Computed values

When InGa3P4 [P3m1, trigonal] (under biaxial strain of -1.2% in the (10-10) plane) is calculated with DFT (LDA), the ΔE vs. the undeformed cell is 3.514 meV per atom and the mean biaxial stress (tension positive) is -2.172 GPa.

When In3GaP3Bi [Pmm2, orthorhombic] is calculated with DFT-PBEsol, the density of states N(E) averaged over approximately EF ± 0.2 eV is 0.066 states/eV per atom, the arithmetic mean of the Voigt and Reuss shear moduli is 25.70 GPa, the isotropic Young's modulus in the Voigt–Reuss–Hill (VRH) scheme is 67.17 GPa, the polycrystalline Poisson's ratio ν (Hill average) is 0.307, the polycrystalline longitudinal elastic wave velocity vl is 4.053 km s⁻¹ and the shear sound speed (polycrystalline) is 2.139 km s⁻¹.

When CaPb2SnTe4 [P4/mmm, tetragonal] is calculated with hybrid DFT (HSE06), the bulk modulus B0 is 42 GPa.

When MnS2 [R-3m, rhombohedral] (+3.6% (0001) biaxial strain, out-of-plane dimension fixed) is calculated with DFT (r2SCAN), the net magnetic moment μ is 1.0 Bohr magnetons per atom.

We ran rev-vdW-DF2 on MoPt2-type WPt2 (at a pressure of 4 GPa) and found that its minimum optical phonon frequency ω_min at the Γ point (imaginary modes negative) is 112.1 cm-1.

When SbAlF6 [R-3] is calculated with PET-MAD-S 1.6+D3(BJ) (machine-learned potential) (remark: without LO-TO splitting), the highest phonon wavenumber at q = 0 (without LO–TO splitting) is 559 cm-1.

We ran DFT (LDA) on Mg2LaZn2 [I4/mmm, tetragonal] (-3% (110) biaxial strain, out-of-plane dimension fixed) and found that its density of states N(E) averaged over approximately EF ± 0.2 eV is 0.898 states/eV per atom, its ΔE vs. the undeformed cell is 18.23 meV per atom and its mean biaxial stress (tension positive) is -4.585 GPa.

We ran HSE06+D3 on SnH3Cl [Cmc2_1, orthorhombic] (at a pressure of 4 GPa) and found that its minimum optical phonon frequency ω_min at the Γ point (imaginary modes negative) is 37.66 cm-1.

When K2Ag2ZrSe4 [C2/m] is calculated with hybrid DFT (HSE06), the calculated energy gap is 0.9 eV.

We ran r2SCAN+D3(BJ) on BiSF [P3m1, trigonal] and found that its lattice parameter a is 4.007 angstrom, its cell length c is 4.347 angstrom, its mass per unit volume is 7.142 g cm⁻³ and its mean NN distance is 2.529 angstrom.

We ran optB88-vdW+SOC on TaMnRu2 [P4/mmm, tetragonal] and found that its net magnetic moment μ is 1.0 Bohr magnetons per atom.

We ran DFT-PBEsol on AuCuAl [P3m1, trigonal] (lattice parameters set to AuCuZn values) and found that its density of states N(E) averaged over approximately EF ± 0.2 eV is 0.226 states/eV per atom, its average Fermi velocity is 10.54 10⁵ m/s, its orientationally averaged unscreened plasma frequency is 7.337 eV, its unscreened plasma energy in the basal plane is 7.805 eV, its Drude plasma energy ħω_p along the c axis is 6.297 eV and its ρ × λ (directional average) is 11.15 10⁻¹⁶ Ω m².

When PbGe3 [P-4m2, tetragonal] is calculated with DFT-PBEsol, the mean atomic volume is 27 Å3/atom.

When In2GaAs3 [P3m1] is calculated with hybrid DFT (HSE06), the calculated energy gap is 0.4 eV.

We ran PET-OMat-S (machine-learned potential) on Sc2NbZn [P4/mmm, tetragonal] and found that its minimum optical phonon frequency ω_min at the Γ point (imaginary modes negative) is 119.8 cm-1.

We ran DFT-PBEsol on RbLiMg3O4 [Cm] and found that its arithmetic mean of the Voigt and Reuss shear moduli is 45.95 GPa, its isotropic Young's modulus in the Voigt–Reuss–Hill (VRH) scheme is 115.5 GPa, its polycrystalline Poisson's ratio ν (Hill average) is 0.257, its polycrystalline longitudinal elastic wave velocity vl is 6.479 km s⁻¹ and its shear sound speed (polycrystalline) is 3.707 km s⁻¹.